When GaIn2B2As5 [Cm] is calculated with AM05 (remark: doubtful: it includes the strain energy of another functional's geometry), the energy of mixing from GaB4As5 and GaIn4As5 in the Cm structure is 169.7 meV/atom.